Computed values

Formula; Space group; Case; Functional; Remark; Result
rhombohedral PtSnHfSe6; R3; two-dimensional crystal, layer count 2; HSE06+D3(BJ); -; "computed smallest valence-to-conduction band gap at the same k-point 1.965 eV; harmonic mean of the directional hole effective masses 0.353 m₀"
orthorhombic AlFe2LaO6; Imm2; (100) slab, slab thickness = 5.6 Å; PBEsol; -; computed band gap E_g 0.00 eV
Sr5CaZn4; P4/mmm; -; PET-OMAD-S (machine-learned potential); -; "c44 18.07 GPa; Hill-averaged Poisson ratio 0.210; longitudinal acoustic velocity (polycrystalline average) 3.417 km/s; shear sound speed (polycrystalline) 2.070 km/s; Debye temperature (elastic) 215.9 K"
Cu5CoPt2Ni6; Cm; -; r2SCAN; doubtful; E_f 0.03 eV per atom
trigonal NiCo3Ru2; P3m1; (11-20) slab, slab thickness = 7.8 Å; PBEsol; -; surface energy σ 2.98 J m⁻²
tetragonal Ga3Mn; P4_2/mnm; -; MACE-MPA-0 (machine-learned potential); -; "c44 58.01 GPa; Hill-averaged Poisson ratio 0.279; longitudinal acoustic velocity (polycrystalline average) 4.680 km/s; shear sound speed (polycrystalline) 2.592 km/s; Debye temperature (elastic) 336.3 K"
cubic InAgFr2Cl6; Fm-3m; Br atom occupying a Cl lattice site, substitution level 1/24; mTASK; -; "computed largest eigenvalue gap in the neighborhood of the Fermi level 2.165 eV; computed energy gap between occupied and unoccupied states 2.165 eV"
cubic Ga2IrCr; Fm-3m; (110) slab, slab thickness = 10.7 Å; WC; -; total magnetic moment per atom 0.80 μB/atom
orthorhombic WNb2TaP4; Pmm2; Hf atom occupying a Nb lattice site (site 2 of 2), substitution level 1/8; HISS; -; density of states N(E) averaged over approximately E_F ± 0.4 eV 0.252 states/eV per atom
orthorhombic IrNb; Pmma; (100) slab, slab thickness = 6.8 Å; rev-vdW-DF2; -; E_vac − E_F 4.88 eV
Mg3Y2Cu; R-3m; Sc substituting for Y, 1 in 8; HISS; -; density of states N(E) averaged over approximately E_F ± 0.4 eV 0.634 states/eV per atom
Ga2TeSe; Pnma; sheet, 1 layer; HSE06+D3; -; ionization potential 5.97 eV
hexagonal AlRuTi6C4; P-6m2; neutral antisite Ru on the Ti sublattice (site 1 of 3), periodic cell with 48 atoms; r2SCAN; -; density of states N(E) averaged over approximately E_F ± 0.4 eV 0.388 states/eV per atom
monoclinic Ni3PdPt4Ge8; Cm; Co atom occupying a Ni lattice site (site 3 of 3), substitution level 1/6; HSE06; -; density of states N(E) averaged over approximately E_F ± 0.4 eV 0.205 states/eV per atom
monoclinic Al8Ir2Ge; C2/m; -; PBEsol; -; "density of states N(E) averaged over approximately E_F ± 0.4 eV 0.249 states/eV per atom; Hill-averaged shear modulus G_H 76.55 GPa; Young's modulus (Voigt–Reuss–Hill average) 192.6 GPa; Hill-averaged Poisson ratio 0.258"
trigonal SnAu2In2; P-3m1; -; r2SCAN+SOC; -; volume 23.6 Å³ per atom
monoclinic In5ZnPd6; C2/m; Li atom occupying a Pd lattice site (next to 7 In, 6 Pd and 1 Zn), substitution level 1/12; r2SCAN; -; density of states N(E) averaged over approximately E_F ± 0.4 eV 0.304 states/eV per atom
anatase-type SnO2; -; neutral Sn vacancy, periodic cell with 30 atoms; PBEsol; -; "total spin moment per cell 3.999 μB; maximum atom-resolved spin moment 0.480 μB"
tetragonal Bi2AuCa; I4/mmm; (100) slab, slab thickness = 9.4 Å; PBEsol; -; surface energy σ 0.60 J m⁻²
monoclinic NbAlSrO5; C2/c; -; vdW-DF-cx; -; "computed largest eigenvalue gap in the neighborhood of the Fermi level 3.210 eV; computed energy gap between occupied and unoccupied states 3.210 eV"
CaMg3; P63/mmc; (10-11) surface, 15.7 Å film; r2SCAN; -; surface energy σ 0.70 J m⁻²
orthorhombic ZnGePAs; I2_12_12_1; Sn atom occupying a Ge lattice site, substitution level 1/8; TM; doubtful: it includes the strain energy of another functional's geometry; substitution energy 0.05 eV
VCrRbCl6; -; (11-20)-oriented slab, slab thickness of about 9 Å; r2SCAN; -; maximum atom-resolved spin moment 3.150 μB
ZrIn3; -; (100) film, about 11 Å thick; PBEsol; -; density of states N(E) averaged over approximately E_F ± 0.2 eV 0.741 states/eV per atom